Calculated properties

Task: estimate the PBEsol+D3 result for AgInTe2 (P-4m2).
Answer: computed energy gap 0.00 eV
When AgInTe2 (I-42d) is measured, the band gap is 0.95 eV (300 K, thermal gap).

Q: What does PBE give for Li4AgCl5 (R-3m)?
A: The computed energy gap is 3.20 eV.

Task: estimate the HSE06@PBE result for Ga5AlSb6 (R3).
Answer: computed energy gap 0.69 eV

Task: estimate the LDA result for CuCo2O4 spinel ((001)-plane biaxial strain: +1.6%).
Answer: computed energy gap 0.00 eV
Experiment gives unstrained CuCo2O4 (spinel, Fd-3m) an optical gap of 1.38 eV (powder, direct transition, 32 nm crystallites, diffuse reflectance).